Simulation summary

When the B_Si–Cu_i center in low quartz (SiO2) (C1 geometry, q = 0) is calculated with RPBE at r²SCAN's lattice, the mean separation of the defect's boron atom from 2 neighbouring oxygen atoms is 1.438 Å.